First-principles data

HSE06 gives Ba4CaO5 (space group I4/m) a calculated electronic band gap of 3.5 eV.
PBE0 gives SnPb2O4 (space group P1) (+4.5% biaxial strain in the (001) plane, other dimensions held) a calculated electronic band gap of 3.4 eV.
PBE0 gives AuAsS2 (space group Pm) a calculated electronic band gap of 1.7 eV.
PBEsol predicts that BaScAgTe2Se (space group Cmcm) has a calculated electronic band gap of 0.4 eV.
DD-RSH-CAM gives HfSeS4 (space group P-1) a calculated electronic band gap of 1.5 eV.
N12-SX predicts that K2AuAs (space group Cmcm) has a calculated electronic band gap of 1.5 eV.
HSE06 predicts that ScGa4N5 (space group I-4m2) has a calculated electronic band gap of 3.0 eV.
HSE06 predicts that TaAu (space group P4/nmm) has a calculated electronic band gap of 0.0 eV.